When Co4MoSc3 (space group No. 123) is calculated with SevenNet-0 (machine-learned potential), the ΔE_f is -0.29 eV per atom.

When CuFr2F5 (space group No. 123) is calculated with mBEEF, the ΔE_f is -2.36 eV per atom.

When Pt3CoGe4 (space group Pm) is calculated with r2SCAN+rVV10, the ΔE_f is -0.40 eV per atom.

We ran PBEsol on La3B2C2O2 (space group C2/m) and found that its ΔE_f is -1.38 eV per atom.

When Al3Pd7 (space group No. 12) is calculated with optB88-vdW (remark: doubtful: it includes the strain energy of another functional's geometry), the ΔE_f is -0.75 eV per atom.

We ran HSE06 on Fe6CoW (space group No. 69) (remark: doubtful: it relaxed to a cell whose proportions differ from the given one's by over 8%) and found that its ΔE_f is 0.19 eV per atom.

When AgRbCsAs (space group No. 11) is calculated with HSE06, the ΔE_f is -0.41 eV per atom.

When Be7HgS5Se3 (space group No. 156) is calculated with r2SCAN+rVV10, the ΔE_f is -0.96 eV per atom.

When ordered Sc2P0.5As0.5Bi (space group No. 74) (C2/m configuration, 62% heteroatomic pairs) is calculated with r²SCAN, the ΔE_f is -1.18 eV per atom.

When Sn3Cd4S3Se4 (space group R3m) is calculated with r²SCAN (remark: doubtful: it includes the strain energy of another functional's geometry), the ΔE_f is -0.54 eV per atom.

When Rh2Ir2ZrLa3 (space group No. 99) is calculated with vdW-DF-C09 (remark: doubtful: it includes the strain energy of another functional's geometry), the ΔE_f is -0.59 eV per atom.

When Ga4NAs2Bi (space group No. 160) is calculated with PET-OMat-S (machine-learned potential), the ΔE_f is 0.01 eV per atom.

We ran r²SCAN on Sn2TiS6 (space group No. 162) (remark: doubtful: it includes the strain energy of another functional's geometry) and found that its ΔE_f is -0.78 eV per atom.

We ran r2SCAN+D3(BJ) on WSeTe (space group No. 2) (P-1 configuration) and found that its ΔE_f is -0.30 eV per atom.

When HfSr3GeO7 (space group No. 107) is calculated with PBEsol, the ΔE_f is -2.90 eV per atom.

When Li4Pt5 (space group No. 139) is calculated with GAM, the ΔE_f is -0.20 eV per atom.

When TiGe3 (space group No. 63) is calculated with MACE-MPA-0 (machine-learned potential), the ΔE_f is -0.24 eV per atom.

When MoNb6TaC4 (space group No. 156) is calculated with r2SCAN+SOC (remark: doubtful: it includes the strain energy of another functional's geometry), the ΔE_f is -0.58 eV per atom.

We ran PBEsol on MoNb3C4 (space group No. 139) and found that its ΔE_f is -0.45 eV per atom.

We ran HSE06 on PdFe5Pt2 (space group No. 44) (remark: doubtful: it includes the strain energy of another functional's geometry) and found that its ΔE_f is -0.14 eV per atom.

When BiMg2PO6 (space group No. 63) is calculated with r²SCAN, the ΔE_f is -2.55 eV per atom.

When Cs3AsF6 (space group No. 225) is calculated with HSE06, the ΔE_f is -2.53 eV per atom.

When SnNi5 (space group No. 65) is calculated with PET-OMat-S (machine-learned potential), the ΔE_f is -0.08 eV per atom.

We ran optPBE-vdW on C2N4O4Se3 (space group C2/c) (remark: doubtful: it includes the strain energy of another functional's geometry) and found that its ΔE_f is 0.31 eV per atom.

We ran GAM on SnHgCu2Se4 (space group No. 82) and found that its ΔE_f is -0.17 eV per atom.

When SnZr2 (space group No. 140) is calculated with OFR2, the ΔE_f is -0.49 eV per atom.

When Ba2CN2H2 (space group P-3m1) is calculated with HSE06, the ΔE_f is -0.75 eV per atom.

When ordered Zr0.25Hf0.75Si0.75Ge0.25 (space group No. 6) is calculated with PBEsol, the ΔE_f is -0.88 eV per atom.

When CaH4O2Br2 (space group No. 12) is calculated with MACE-MPA-0 (machine-learned potential), the ΔE_f is -1.58 eV per atom.

When Ni5Co3 (space group No. 25) is calculated with optB88-vdW (remark: doubtful: it includes the strain energy of another functional's geometry), the ΔE_f is 0.01 eV per atom.

We ran PBEsol on BaGe2O5 (space group C2/m) and found that its ΔE_f is -2.09 eV per atom.

We ran r²SCAN on Hf2ZrW3N6 (space group P-62m) and found that its ΔE_f is -1.06 eV per atom.